{"compound": "α-cristobalite SiO₂(101) (Si-H coverage 4.9 nm⁻²)", "system": "reaction Si-H* + Hf(MeCp)2Me(OMe) → Si-OMe* + HfH(MeCp)2Me (Hf(MeCp)2Me(OMe) = methoxo(methyl)bis(methylcyclopentadienyl)hafnium), 1.63 nm² cell, gas at 10 Pa", "method": "transition-state theory on ωB97M-V//r2SCAN+rVV10", "remark": "r2SCAN+rVV10 missed its lab check on sticking probabilities; a lower path may exist", "log10 of net reaction events per site per second at 150 °C, disregarding competing reactions": -9.4, "log10 of net reaction events per site per second at 250 °C, disregarding competing reactions": -8.5, "log10 of net reaction events per site per second at 350 °C, disregarding competing reactions": -7.8, "log10 of net reaction events per site per second at 450 °C, disregarding competing reactions": -7.3}
{"compound": "Ru(0001) (clean surface)", "system": "reaction [C3H5O]* + HfCl4 → Cl* + [C3H5O]HfCl3* at a full inhibitor layer of acetone (bound by acetone → C3H5O* + ½ H2; 4.4 per nm²), 1.57 nm² cell, gas at 10 Pa", "method": "transition-state theory on rev-vdW-DF2//r2SCAN+rVV10", "remark": "not checked against measurements; from a constrained structure, not a true saddle; the product can fall back, so it assumes a further step that takes 1 s; the top may be a constrained point on the way into the layer; with estimated vibrations", "log10 of net reaction events per site per second at 150 °C, disregarding competing reactions": -4.3, "log10 of net reaction events per site per second at 250 °C, disregarding competing reactions": -6.0, "log10 of net reaction events per site per second at 350 °C, disregarding competing reactions": -7.1}
{"compound": "4H-SiC(0001) with 1 ML of H (one atop each surface Si)", "system": "reaction Si-H* + Hf(MeCp)2Me(OMe) → Si-Hf(MeCp)2(OMe)* + CH4 (Hf(MeCp)2Me(OMe) = methoxo(methyl)bis(methylcyclopentadienyl)hafnium), 0.98 nm² cell, gas at 10 Pa", "method": "transition-state theory on rev-vdW-DF2//r2SCAN+rVV10", "remark": "this method missed its lab check on sticking probabilities; a lower path may exist; on the hexagonally stacked one of this polytype's two terraces", "log10 of net reaction events per site per second at 150 °C, disregarding competing reactions": -23.3, "log10 of net reaction events per site per second at 250 °C, disregarding competing reactions": -19.3, "log10 of net reaction events per site per second at 350 °C, disregarding competing reactions": -16.6, "log10 of net reaction events per site per second at 450 °C, disregarding competing reactions": -14.6}
{"compound": "pristine TiN(100)", "system": "reaction MoO2Cl2 → MoO2Cl2* (between the inhibitors) at a full inhibitor layer of 2,2,6,6-tetramethyl-3,5-heptanedione (enol) (bound by Hthd → C11H19O2* + ½ H2; 1.7 per nm²), 1.78 nm² cell, gas at 10 Pa", "method": "transition-state theory on optB88-vdW//r2SCAN+rVV10", "remark": "not checked against measurements; from a constrained structure, not a true saddle; its electronic state is in doubt; the adsorbed precursor is ionized, so this holds only at about one per cell; the top may be a constrained point on the way into the layer; with estimated vibrations", "log10 of net reaction events per site per second at 250 °C, disregarding competing reactions": 4.2, "log10 of net reaction events per site per second at 400 °C, disregarding competing reactions": 4.2, "log10 of net reaction events per site per second at 550 °C, disregarding competing reactions": 4.1}
{"compound": "amorphous MoO₃ with an OH density of 4.1 nm⁻², as a model of native Mo oxide", "system": "reaction Ru(EtCp)2 → C14H17Ru* + H* (by C-H scission; Ru(EtCp)2 = bis(ethylcyclopentadienyl)ruthenium) at a full inhibitor layer of pyridine (bound by pyridine → C5H4N* + H*; 2.0 per nm²), 1.46 nm² cell, gas at 10 Pa", "method": "transition-state theory on r2SCAN+rVV10", "remark": "not checked against measurements; a higher saddle may lie on the way; a structure isn't fully relaxed; from a constrained structure, not a true saddle; its electronic state is in doubt; one patch of a glass that a learned potential made; the product can fall back, so it assumes a further step that takes 1 s; with estimated vibrations", "log10 of net reaction events per site per second at 150 °C, disregarding competing reactions": -34.5, "log10 of net reaction events per site per second at 250 °C, disregarding competing reactions": -28.2, "log10 of net reaction events per site per second at 350 °C, disregarding competing reactions": -25.3}
{"compound": "Cu(110) (clean surface)", "system": "reaction Ru(EtCp)2 → C14H17Ru* + H* (by C-H scission; Ru(EtCp)2 = bis(ethylcyclopentadienyl)ruthenium), 1.08 nm² cell, gas at 10 Pa", "method": "transition-state theory on rev-vdW-DF2//r2SCAN+rVV10", "remark": "this method missed its lab check on sticking probabilities; assumes that the H is carried off; crowded by its periodic images", "log10 of net reaction events per site per second at 150 °C, disregarding competing reactions": 0.1, "log10 of net reaction events per site per second at 250 °C, disregarding competing reactions": -0.1, "log10 of net reaction events per site per second at 350 °C, disregarding competing reactions": -0.2, "log10 of net reaction events per site per second at 450 °C, disregarding competing reactions": -0.2}
{"compound": "bare W(110)", "system": "reaction MoO2(acac)2 → C10H13MoO6* + H* (by C-H scission; MoO2(acac)2 = bis(acetylacetonato)dioxomolybdenum) at a full inhibitor layer of aniline (bound by aniline → C6H6N* + ½ H2; 2.7 per nm²), 1.48 nm² cell, gas at 10 Pa", "method": "transition-state theory on r2SCAN+rVV10", "remark": "not checked against measurements; a product has no bond to the surface, and might desorb; assumes that the H is carried off; with estimated vibrations", "log10 of net reaction events per site per second at 150 °C, disregarding competing reactions": -17.8, "log10 of net reaction events per site per second at 250 °C, disregarding competing reactions": -11.9, "log10 of net reaction events per site per second at 350 °C, disregarding competing reactions": -7.9}
{"compound": "Mo(110) (clean surface)", "system": "reaction MoO2Cl2 → MoOCl2* + O* at a full inhibitor layer of hexanethiol (bound by HexSH → C6H13S* + ½ H2; 5.9 per nm²), less one molecule per cell,, 1.54 nm² cell, gas at 10 Pa", "method": "transition-state theory on optB88-vdW//r2SCAN+rVV10", "remark": "not checked against measurements; from a constrained structure, not a true saddle; the adsorbed precursor is ionized, so this holds only at about one per cell; the inhibitors move aside, over an unknown barrier; the reference layer relaxed to a lower form; the top may be a constrained point on the way into the layer; with estimated vibrations", "log10 of net reaction events per site per second at 250 °C, disregarding competing reactions": 1.7, "log10 of net reaction events per site per second at 400 °C, disregarding competing reactions": 1.2, "log10 of net reaction events per site per second at 550 °C, disregarding competing reactions": 0.9}
{"compound": "amorphous HfO2 with 6.7 F per nm²", "system": "reaction MoO2Cl2 → MoO2Cl* + Cl*, 1.19 nm² cell, gas at 10 Pa", "method": "transition-state theory on HSE06-D3(BJ)//r2SCAN+rVV10", "remark": "r2SCAN+rVV10 missed its lab check on sticking probabilities; includes a rearrangement of the surface; one patch of a glass that a learned potential made; the product can fall back, so it assumes a further step that takes 1 s; the slab has a lower form; with estimated vibrations", "log10 of net reaction events per site per second at 150 °C, disregarding competing reactions": -6.4, "log10 of net reaction events per site per second at 250 °C, disregarding competing reactions": -2.7, "log10 of net reaction events per site per second at 350 °C, disregarding competing reactions": -0.9, "log10 of net reaction events per site per second at 450 °C, disregarding competing reactions": -2.0}
{"compound": "amorphous Si2N2O with 1.7 NH2, 3.4 OH and 3.4 NH per nm²", "system": "reaction N-H* + Ru(PhEt)(Et-chd) → N-Ru(Et-chd)(PhEt·H)* (Ru(PhEt)(Et-chd) = (1-ethyl-1,4-cyclohexadiene)(ethylbenzene)ruthenium), 1.18 nm² cell, gas at 10 Pa", "method": "transition-state theory on ωB97M-V//r2SCAN+rVV10", "remark": "r2SCAN+rVV10 missed its lab check on sticking probabilities; a lower path may exist; crowded by its periodic images; its edge-sharing tetrahedra may be unusually reactive; one patch of a glass that a learned potential made; the product can fall back, so it assumes a further step that takes 1 s; the slab has a lower form; with estimated vibrations", "log10 of net reaction events per site per second at 150 °C, disregarding competing reactions": -22.3, "log10 of net reaction events per site per second at 250 °C, disregarding competing reactions": -21.1, "log10 of net reaction events per site per second at 350 °C, disregarding competing reactions": -20.4, "log10 of net reaction events per site per second at 450 °C, disregarding competing reactions": -19.8}
{"compound": "Si(100)-(2×1), with one NH2 and one H on each dimer, and every NH2 on the same side of the row", "system": "reaction Si-H* + Hf(NEtMe)4 → Si-Hf(NEtMe)3* + HNEtMe (Hf(NEtMe)4 = tetrakis(ethylmethylamido)hafnium), 1.18 nm² cell, gas at 10 Pa", "method": "transition-state theory on rev-vdW-DF2//r2SCAN+rVV10", "remark": "this method missed its lab check on sticking probabilities; a lower path may exist; crowded by its periodic images; with estimated vibrations", "log10 of net reaction events per site per second at 150 °C, disregarding competing reactions": -6.8, "log10 of net reaction events per site per second at 250 °C, disregarding competing reactions": -6.5, "log10 of net reaction events per site per second at 350 °C, disregarding competing reactions": -6.2, "log10 of net reaction events per site per second at 450 °C, disregarding competing reactions": -6.1}
{"compound": "bare cubic TaN(100), distorted", "system": "reaction MoO2Cl2 → MoO2Cl* + Cl* at a full inhibitor layer of aniline (bound by aniline → C6H6N* + ½ H2; 3.9 per nm²), less one molecule per cell,, 1.54 nm² cell, gas at 10 Pa", "method": "transition-state theory on optB88-vdW//r2SCAN+rVV10", "remark": "not checked against measurements; from a constrained structure, not a true saddle; its electronic state is in doubt; the ideal slab's distortion is peculiar to this cell; with estimated vibrations", "log10 of net reaction events per site per second at 250 °C, disregarding competing reactions": 4.2, "log10 of net reaction events per site per second at 400 °C, disregarding competing reactions": 4.1, "log10 of net reaction events per site per second at 550 °C, disregarding competing reactions": 4.0}
{"compound": "amorphous Al₂O₃ with 7.2 OH per 100 Å² of surface", "system": "reaction O-H* + WCl5 → O-WCl4* + HCl at a full inhibitor layer of bis(dimethylamino)dimethylsilane (bound by SiMe2(NMe2)2 + H* → SiC4H12N* + C2H7N; 1.8 per nm²), 1.11 nm² cell, gas at 10 Pa", "method": "transition-state theory on HSE06-D3(BJ)//r2SCAN+rVV10", "remark": "not checked against measurements; from a constrained structure, not a true saddle; one patch of a glass that a learned potential made; the slab has a lower form; the top may be a constrained point on the way into the layer; with estimated vibrations", "log10 of net reaction events per site per second at 400 °C, disregarding competing reactions": 2.1, "log10 of net reaction events per site per second at 550 °C, disregarding competing reactions": 1.7}
{"compound": "Rh(111) (clean surface)", "system": "reaction Hf(NMe2)4 → Hf(NMe2)3* + NMe2* (Hf(NMe2)4 = tetrakis(dimethylamido)hafnium) at a full inhibitor layer of butanethiol (bound by BuSH → C4H9S* + ½ H2; 7.0 per nm²), less one molecule per cell,, 0.99 nm² cell, gas at 10 Pa", "method": "transition-state theory on r2SCAN+rVV10", "remark": "not checked against measurements; a surface atom is drawn up, over an unknown barrier; from a constrained structure, not a true saddle; r2SCAN+rVV10's magnetism here may be an artefact; the final products' energy is unknown; the reference layer relaxed to a lower form; with estimated vibrations", "log10 of net reaction events per site per second at 150 °C, disregarding competing reactions": -69.7, "log10 of net reaction events per site per second at 250 °C, disregarding competing reactions": -57.7, "log10 of net reaction events per site per second at 350 °C, disregarding competing reactions": -49.5}
{"compound": "non-crystalline TiO₂ with 4.1 OH nm⁻², on which O-H* + MoO₂Br₂ → O-MoO₂Br* + HBr has taken place", "system": "reaction MoO2Br* + H2 → MoHO2* + HBr, 1.46 nm² cell, gas at 10 Pa", "method": "transition-state theory on r2SCAN+rVV10", "remark": "not checked against measurements; one patch of a glass that a learned potential made; the precursor's own reaction is doubtful", "log10 of net reaction events per site per second at 150 °C, disregarding competing reactions": -11.3, "log10 of net reaction events per site per second at 250 °C, disregarding competing reactions": -8.7, "log10 of net reaction events per site per second at 350 °C, disregarding competing reactions": -6.9, "log10 of net reaction events per site per second at 450 °C, disregarding competing reactions": -5.7}
{"compound": "β-Si₃N₄(0001) surface with OH and NH densities of 6.0 and 6.0 nm⁻², respectively", "system": "reaction O-H* + Mo(PhEt)2 → O-Mo(PhEt)(PhEt·H)* (Mo(PhEt)2 = bis(ethylbenzene)molybdenum), 1.50 nm² cell, gas at 10 Pa", "method": "transition-state theory on HSE06-D3(BJ)//r2SCAN+rVV10", "remark": "r2SCAN+rVV10 missed its lab check on sticking probabilities; a lower path may exist; the product can fall back, so it assumes a further step that takes 1 s; the slab has a lower form", "log10 of net reaction events per site per second at 150 °C, disregarding competing reactions": -13.4, "log10 of net reaction events per site per second at 250 °C, disregarding competing reactions": -13.8, "log10 of net reaction events per site per second at 350 °C, disregarding competing reactions": -14.0, "log10 of net reaction events per site per second at 450 °C, disregarding competing reactions": -14.1}